According to DFT-LDA, CaRhN (P4_2/mmc) (remark: doubtful: it includes the strain energy of another functional's geometry) has a ΔE_f of -0.8 eV atom⁻¹. At the r2SCAN meta-GGA level, VMo2SiN2 (P4mm) shows a ΔE_f of -0.3 eV atom⁻¹. At the SevenNet-0 (machine-learned potential) level, Pd6In2SnSb (P-6m2) shows a ΔE_f of -0.5 eV atom⁻¹. At the rev-vdW-DF2 level, BiAsOS2 (P4/nmm) shows a ΔE_f of -0.7 eV atom⁻¹. According to GGA-PBEsol, Hf2Nb3N4 (P-3m1) has a ΔE_f of -1.4 eV atom⁻¹. At the GGA-PBEsol level, Sc4PdPt3 (R-3m) shows a ΔE_f of -1.1 eV atom⁻¹. At the HSE06+D3(BJ) level, LaBiH2I4 (C2/m) (remark: doubtful: it includes the strain energy of another functional's geometry) shows a ΔE_f of -1.0 eV atom⁻¹. According to HSE06 hybrid DFT, Sc2Pt6B (Fm-3m) (remark: doubtful: it includes the strain energy of another functional's geometry) has a ΔE_f of -1.1 eV atom⁻¹. According to AM05, MgAg2SnSe4 (I-42m) (remark: doubtful: it includes the strain energy of another functional's geometry) has a ΔE_f of -0.4 eV atom⁻¹. According to r2SCAN meta-GGA, V6PtAl (Pm-3) has a ΔE_f of -0.4 eV atom⁻¹. At the HSE06+D3(BJ) level, Hf2TaSe6 (C2/m) (remark: doubtful: it includes the strain energy of another functional's geometry) shows a ΔE_f of -1.3 eV atom⁻¹. According to SevenNet-l3i5 (machine-learned potential), Hf3WS6Se2 (C2/m) (remark: doubtful: it includes the strain energy of another functional's geometry) has a ΔE_f of -1.2 eV atom⁻¹. According to SCAN, Y6ScBN8 (P2/m) (remark: doubtful: it includes the strain energy of another functional's geometry) has a ΔE_f of -1.5 eV atom⁻¹. According to AM05, NiPtPdCu (F-43m) (remark: doubtful: it includes the strain energy of another functional's geometry) has a ΔE_f of 0.0 eV atom⁻¹. According to DFT-LDA, MoRuCoAl9 (R3) (remark: doubtful: it includes the strain energy of another functional's geometry) has a ΔE_f of -0.3 eV atom⁻¹. At the LAK level, AgCrTe2 (Cm) (remark: not the ground state; doubtful: it includes the strain energy of another functional's geometry) shows a ΔE_f of -0.2 eV atom⁻¹.